First-principles data

[r2SCAN] Sr2Cu3Ge (Fmmm): Cu 3d orbital occupancy per atom = 9.8, DOS-weighted average of E − EF over occupied Cu 3d states = -2.82 eV, Ge 4s orbital occupancy per atom = 1.7, DOS-weighted average of E − EF over occupied Ge 4s states = -8.18 eV, Ge 4p orbital occupancy per atom = 3.9, DOS-weighted average of E − EF over occupied Ge 4p states = -1.97 eV
[r²SCAN+U] NaPb2PuBr8 (P-1): ⟨q_Bader⟩(Na) = 0.89 e, ⟨q_Bader⟩(Pb) = 1.24 e, ⟨q_Bader⟩(Pu) = 1.97 e, ⟨q_Bader⟩(Br) = -0.67 e
[r²SCAN+rVV10] C12H20Cl2PtS2 (P2_1/c): closest C–H contact distance = 1.09 angstrom, closest C–S contact distance = 1.85 angstrom, closest Pt–S contact distance = 2.29 angstrom, closest Pt–Cl contact distance = 2.32 angstrom
[r²SCAN+rVV10] PbO (P6_3mc): energy spacing of the two uppermost valence bands = 0.68 eV
[r²SCAN+rVV10] Y7C2Bi3 (Cmmm): N(EF) = 0.57 per eV per atom
[r2SCAN] Mn4Ni4Pt5 (I4/m): DOS at the Fermi level (SOC included) = 0.80 per eV per atom, cohesive energy with SOC = 4.75 eV atom⁻¹
[r2SCAN] PtSnSb (P2/m): C46 = 0.0 GPa
[r²SCAN+U] Rb2PbPuBr8 (P2/m): calculated E_gap = 0.51 eV